Simulation summary

Compound, Symmetry, Case, Functional, Result
VNi₂Ga (100), No. 139, 3.9 Å film, hybrid DFT (HSE06), electronic density of states near the Fermi level (within about 0.2 eV) 0.308 states/eV per atom
Y₃Sc₂AlN₆ (010), No. 12, 9.8 Å film, HISS, ionization potential (IP) 3.70 eV
Zr₅NbCN₅, No. 123, "Sb_Nb center, 1 in 4", DFT (r2SCAN), electronic density of states near the Fermi level (within about 0.4 eV) 0.278 states/eV per atom
NbCo₃Al₂ (101), No. 123, 10.6 Å film, DFT (r2SCAN), theoretical bandgap energy 0.00 eV